Computed values

SrGeF6 in No. 148 / HSE06 / electron band mass 0.61 mₑ
Rb3KIn4Bi4H4 in No. 160, constrained to the Rb3KIn4Sb4H4 lattice / PBEsol (remark: doubtful: the gap is so narrow that the bands may be inverted) / electron band mass 0.02 mₑ
B8 MgTe, uniaxial strain ε = +1% along [11-20] / PBEsol / electron band mass 0.28 mₑ
AuGaOS in No. 14 / r2SCAN / electron band mass 0.69 mₑ
CsKSe in No. 129 / r2SCAN / electron band mass 0.29 mₑ
Mg2Cd2HgTe5 in No. 8, -2% (001) biaxial strain / PBEsol / electron band mass 0.09 mₑ
GaAl4AsSb4 in No. 8 / r2SCAN / electron band mass 0.22 mₑ
Ba2ZnO3 in No. 71, uniaxial ε_[100] = +2%, ε⊥ = 0 / PBEsol / electron band mass 0.59 mₑ
CsS3Br in No. 160, constrained to the CsS3Cl lattice / PBEsol (remark: doubtful) / electron band mass 6.11 mₑ
Al2SnTe in No. 122, constrained to the Al2SnSe lattice / PBEsol (remark: doubtful: two programs disagree under PBEsol) / electron band mass 0.33 mₑ
Al5Ga2P6As in No. 160 / PBEsol / electron band mass 0.33 mₑ
Zn3PbHg2S6 in No. 1 / r2SCAN / electron band mass 0.27 mₑ